Calculated properties

HSE06-D3(BJ)//r2SCAN+rVV10 with a ωB97M-V cluster correction run on hydroxylated α-quartz SiO₂(101̄0) with 7.6 vicinal silanols nm⁻², etch step (*O)3SiF + HF(g) + NH3(g) → (*O)2SiF2 + *OH + NH3(g) (HF breaking the Si-O back bond, with NH3 as the proton's relay), 1.31 nm² cell (remark: r2SCAN+rVV10 missed its lab check on barriers; a better way to the gas may need less; a higher saddle may lie on the way; a proton is already shared or passed in the adsorbed state; the reference surface relaxed to a lower form) finished: overall activation energy (maximum energy rise from any state to any later state, desorption included) = 2.08 eV
ωB97M-V//ωB97X-D3(BJ) run on Nb(CH₃)₃Cl₂···SiCl₂ reactant complex on the gas-phase insertion pathway to Nb(SiCl₂CH₃)(CH₃)₂Cl₂, singlet (remark: not checked against measurements) finished: enthalpy relative to the separated reactants at 298 K = -17.5 kJ mol⁻¹
ωB97X-D3(BJ) run on gaseous Sc(NEtMe)2(OH)⁺, doublet, rearranged, cation of: bis(ethylmethylamido)(hydroxo)scandium finished: shortest Sc–N distance = 1.930 Å, interatomic distance d(Sc-O) = 1.842 Å
r2SCAN+rVV10 run on bare β-Si3N4(0001), reaction Ti(NMe2)3* → Ti(NMe2)2* + NMe2* (further dissociation; following Ti(NMe2)4 → Ti(NMe2)3* + NMe2*; the grafted Ti is bonded to three N of the surface), 1.50 nm² cell finished: Δμ (outward, per cell), adsorbed products minus pre-step surface = 0.09 e Å
r2SCAN+rVV10//rev-vdW-DF2 run on chd adsorbed on Al/Ru-terminated RuAl(110), chd: 1,3-cyclohexadiene (remark: the same calculation in rev-vdW-DF2 missed its lab check; the slab's lower magnetic state isn't used) finished: chemisorption or physisorption energy (negative if bound) = -2.31 eV, formation energy ΔE_f with respect to gaseous CH₄ and H₂ = 5.09 eV
HSE06 on r2SCAN+rVV10 geometries run on Ti-site co-substituted α-PbO₂-type TiO₂ (3 V + 1 Li, 16-f.u. cell), lowest arrangement found, stress-free, space group P1 (remark: not checked against measurements; the α-PbO2-type cell's phonons weren't tested) finished: calculated band gap E_g = 3.6 eV
LDA on r2SCAN+rVV10 geometries run on T-phase (P42/nmc) HfO₂ (101) film with 5 layers of metal ions and vacuum on both sides, indexed on a 3.6 × 3.6 × 5.2 Å cell, with 2 × (O replaced by 2 F) on each face per 45 Å² cell (remark: not checked against measurements; the bare film is only metastable; it may have no barrier to the lower form; only metastable) finished: substitution energy per O replaced with 2 F, relative to the clean slab, with HF as reactant and H₂O as by-product (negative if exothermic) = -2.206 eV
r2SCAN meta-GGA run on amorphous oxide with a metal composition of In:Ga:Zn = 4:2:3, Zn atom (bonded to 4 O; 2.98 Å from the defect) at an O vacancy (charge 0; the missing O was bonded to 1 In, 1 Ga and 1 Zn; nearest metals Ga at 1.7 Å, Zn at 1.9 Å, In at 2.4 Å, Zn at 3.0 Å and Zn at 3.5 Å) (remark: not checked against measurements; a learned potential made the glass; with the core hole its sign may differ) finished: initial-state ΔBE(Zn 1s) vs. the Zn mean in the defect-free film = 0.52 eV, Zn 1s binding energy shift in the initial-state approximation, relative to the same atom without the defect = 0.14 eV
r2SCAN+rVV10 run on clean Nb(110) surface after uptake of 13.0 F atoms/nm², 0.92 nm² cell finished: avg. Bader partial charge, added F on 3 Nb = -0.75 e, mean F-Nb bond distance for added F coordinated to 3 Nb = 2.226 Å
r2SCAN ΔSCF on r2SCAN+rVV10 geometries run on pristine TiN (100) facet, surface Ti atom (bonded to 5 N, and to O of the adsorbate; level with the adsorbate-free surface's top heavy atom; one of 2 alike) beside reacted BuPO3H2 (split into C4H10O3P (on Ti) and H (on Ti)), coverage 0.56 per nm² (remark: its lab check passed, but had no case like this; its calibration, in a metal, may not carry over; other products may be lower) finished: BE(Ti 2p3/2) relative to the Fermi edge with single-line experimental calibration = 455.26 eV
r2SCAN + T-matrix and Boltzmann transport run on ZnTe [F-43m], interstitial H, charge -1, no free-carrier scattering, 1e20 defects/cm³ (remark: this method missed its lab check on dopants that give free carriers; the defect's scattering is probably a little low; rough, as an atom is too loosely held to be harmonic) finished: lattice thermal conductivity at 300 K with defect scattering from force-constant changes only (defect mass neglected) = 7.12 W/m-K
rev-vdW-DF2 with spin-orbit coupling run on polar α-In₂Se₃-type monolayer Ga₂Se₃ carrying a GaSe-type InTe monolayer on top, √3×√3 on 2×2 cells, rotated by 30°, the polar layer strained to fit, the polar layer's dipole towards GaSe-type InTe, which lies on its fourfold side (remark: not checked against measurements) finished: valence band maximum relative to the vacuum above (at 0.54 of the way from Γ to M in the supercell's folded zone) = -4.913 eV, layer-projected weight of the valence band maximum (VBM) on layer 1 from the bottom = 100 %, layer-projected weight of the valence band maximum (VBM) on layer 2 from the bottom = 0.00 %, E_CBM − E_vac (top-side vacuum, Γ of the supercell BZ) = -4.243 eV, CBM weight on layer 1 from the bottom = 30 %, CBM weight on layer 2 from the bottom = 70 %
harmonic transition-state theory on RPBE//rev-vdW-DF2 run on reaction Si3H8* → SiH3SiH2SiH2* + H* on Si-terminated MnP-type RhSi(011) (axes b < a < c) precovered with 4.4 CH2CHCH2 per nm², 1.58 nm² cell (remark: the layer rearranges into a higher form than its reference, and a lower one may exist; the reactant is unbound in this method, so this means little) finished: log10 of the forward rate constant in s⁻¹ at 200 °C = -11.5, log10 of the forward rate constant in s⁻¹ at 300 °C = -7.4, log10 of the forward rate constant in s⁻¹ at 400 °C = -4.6
DD-PBE0 on HSE06 geometries run on corundum (aluminum(III) oxide), C incorporated on the Al sublattice next to La incorporated on the Al sublattice, charge +2, spin 1/2, about C1 symmetry, nucleus: Al with 6 O at 1.80 to 1.98 Å, 1.85 Å from the atom with the most spin finished: ²⁷Al C_Q = -6.79 MHz, net spin within the atom's Voronoi cell = -0.008 electrons
RPBE run on a single Mn adatom on Cu(100) under 1.5% of biaxial compression (remark: not checked against measurements) finished: adatom migration barrier for hopping in the most favourable direction = 0.390 eV
optB88-vdW//rev-vdW-DF2 run on reaction Al(C2H5)(MeCp)* → Al(MeCp)* + C2H5* on Al-terminated D023-ZrAl3(110) (remark: the same calculation in rev-vdW-DF2 missed its lab check) finished: activation energy from the adsorbed reactant = 0.13 eV
r2SCAN meta-GGA run on interstitial Zr in amorphous Ti₄₂Si₈N₅₀, relaxed from the largest voids, mean over sites (remark: not checked against measurements; a learned potential made the glass) finished: solution energy referenced to bulk Zr = -1.61 eV
r2SCAN+rVV10//rev-vdW-DF2 run on solid Ru(C20H28) (C20H28 has SMILES CC(C)(C)C([c-]1cccc1)C([c-]1cccc1)C(C)(C)C), molecular crystal, space group Pbca, 8 formula units per primitive cell (remark: the same calculation in rev-vdW-DF2 missed its lab check on differences between like compounds) finished: electronic energy change on sublimation (no vibrational terms) = 134.5 kJ mol⁻¹, sublimation enthalpy at 298 K, estimated as the static lattice energy magnitude minus 2RT = 129.5 kJ mol⁻¹
PBE0-D3(BJ)//ωB97X-D3(BJ) run on the gas-phase ion-pair formation e⁻ + Fe(chd)(CO)3 → Fe(CO)3⁻ + chd⁺ + e⁻, chd: 1,3-cyclohexadiene (remark: not checked against measurements; the double hybrid and the other functionals disagree; a ground state's spin is unsure) finished: thermodynamic energy threshold E_thr at 0 K = 8.55 eV
r2SCAN meta-GGA run on Ir (iridium) [Fm3̄m], (100) cleavage with H occupying interstitial sites on the fracture plane, 27.08 H per nm² or 2 per primitive cell of the plane, neutral cell, cut between atomic planes 1.92 Å apart (remark: not checked against measurements; the guests by themselves already part the crystal) finished: relaxed W_sep (total for the two surfaces) = 0.116 J/m2
rev-vdW-DF2 on r2SCAN+rVV10 geometries run on amorphous Ga₂O₃ network, reaction Ga-O + H2S → Ga-SH + H-O of one molecule with one Ga-O bond, at one 1.85 Å bond picked as typical, with the attacked Ga bonded to 5 O, and the leaving O to 2 Ga at an angle of 126° to the bond (remark: the same calculation in r2SCAN+rVV10 missed its lab check on reaction energies; a learned potential made the glass; other bonds change too; the search is unsure in glasses with a metal; the attacked bond doesn't fully break) finished: Δ_rE relative to the infinitely separated molecule and glass, negative if exoergic = 0.87 eV
PBEsol ΔSCF on r2SCAN+rVV10 geometries run on OH-terminated anatase TiO₂(001) (4.7 terminal OH nm⁻²), Al atom (in C4H10AlO; bonded to O and C, and to 2 O of the surface) of the adsorbed product of the step O-H* + AlMe2(OiPr) → O-AlMe(OiPr)* + CH4, coverage 0.78 per nm² (remark: its lab check passed, but had no case like this; the real surface's full reconstruction is left out; its calibration, in a metal, may not carry over; the product may have lower forms) finished: Al 2p3/2 core-level binding energy (CLBE, from the surface's pre-adsorption vacuum level, aligned to one measured peak) = 78.62 eV
r2SCAN meta-GGA run on a-InZnO (In:Zn = 1:2), O atom (bonded to 1 In and 3 Zn; 2.68 Å from the defect) at interstitial H (charge -1; as a hydroxyl; nearest metals Zn at 2.5 Å, Zn at 2.6 Å, Zn at 2.6 Å, In at 2.7 Å and In at 2.7 Å) (remark: such values missed their lab check; a learned potential made the glass; it may ionize in a larger cell; metals trap two of the electrons, and in HSE06 such forms are almost never as stable as charge +1; includes a lasting rearrangement of the glass) finished: ¹⁷O quadrupole coupling constant (C_Q) = 2.36 MHz, η (EFG) = 0.61
r2SCAN+rVV10 with PBEsol's Born charges and ε∞ run on perovskite KNbO3, (110) film at -2% biaxial strain, space group Amm2, pseudocubic axes a ≤ b, single domain at 0 K and fixed strain (remark: this method missed its lab check; the cell is polar, so this may be a frozen ferroelectric's response) finished: out-of-plane dielectric constant between fields of ±1 MV/cm = 26.7, out-of-plane induced polarization at 1 MV/cm (stiffer sense) = 2.17 μC/cm², stored energy density U (E = 1 MV/cm, out of plane, stiffer polarity) = 1.07 J/cm³
ωB97M-V/SMD//B3LYP-D4 run on Si-N cleavage reaction in the SiN_x wet etch by aqueous HF (model cluster SiF₃-N(SiH₃)₂), 2 further explicit waters, etchant at 1 mol/L, associative path (remark: this method missed its lab check; ωB97M-V's Si-N barriers are far below those from measured etch rates) finished: overall free-energy barrier ΔG‡ (25 °C, largest climb from the reactants or any earlier minimum) = 32.2 kJ mol⁻¹, common logarithm of the transition-state theory (TST) rate per bond per second in 1 molar etchant at 25 °C = 7.1, log10 of the bimolecular Eyring rate constant per bond (L mol⁻¹ s⁻¹, 25 °C, dilute limit) = 7.1
r2SCAN meta-GGA run on B_C–H complex near the interface between SiO₂ and the polar faces of 4H-SiC, 6.4 Å into the 4H-SiC from interface 1, the Si face, (0001), of 4H-SiC against SiO2 (remark: one site in one model; one charge is only metastable; the same calculation in HSE06 missed its lab check) finished: defect level (0/-1) above E_V of 4H-SiC = 3.03 eV
harmonic transition-state theory on RPBE//rev-vdW-DF2 run on reaction [CH3][N]1[SiH]2[N]([CH3])[C]12[CH3]* → [CH3][N]1[Si]2[N]([CH3])[C]12[CH3]* + H* on Ni/Si-terminated NiSi(010) (axes b < a < c) (remark: a pose with a barely broken bond is lower; it probably has a faster way to split) finished: log10 of the forward rate constant in s⁻¹ at 200 °C = 13.0, log10 of the forward rate constant in s⁻¹ at 300 °C = 13.1, log10 of the forward rate constant in s⁻¹ at 400 °C = 13.1
r2SCAN-D4//ωB97X-D3(BJ) run on homogeneous gas-phase protolytic reaction between TiF₄ and CH₃CH₂OH producing Ti(CH₃CH₂O)F₃ and HF (remark: the same calculation in ωB97M-V missed its lab check on activation energies; the saddle lies below the separated products) finished: activation enthalpy at 298 K relative to the separated reactants on the singlet surface = 3.3 kJ mol⁻¹
r2SCAN meta-GGA run on Al₀.₇₅Sc₀.₂₅N in the NaCl (B1) structure containing 2.08% magnesium and 2.08% zirconium on the metal sites, stress-free, one quasi-random Al34Sc12ZrMgN48 cell (remark: not checked against measurements) finished: lattice parameter a = 4.197 Å
r2SCAN+rVV10 run on Ta_3 on unpassivated Ge(100) p(2×2) (buckled-dimer reconstruction), lowest form found, including any reaction with the surface (remark: this method missed its lab check; may include a change of the surface itself; an atom lies within the surface; the lowest form lies wholly beneath the top layer; it reacts with the surface, and a lower structure may well be missing) finished: energy released per atom when isolated adatoms aggregate into the cluster (positive if exothermic) = 0.00 eV
PBEsol on HSE06 geometries run on 4H-carborundum, Mg incorporated on the Si sublattice next to S incorporated on the C sublattice, 4H polytype, charge +1, spin 1/2, on the quasi-cubic site of C and the quasi-cubic site of Si, about C1 symmetry, nucleus: Si with 4 C at 1.87 to 1.91 Å, 1.87 Å from the atom with the most spin finished: net spin within the atom's Voronoi cell = 0.008 electrons
RPBE-D3//r2SCAN+rVV10 run on MeOH adsorbed on diamond(111), with one H on each top C atom, coverage 1.14 per nm², intact (remark: not checked against measurements) finished: E_slab+ads − E_slab − E_ads,free = -0.18 eV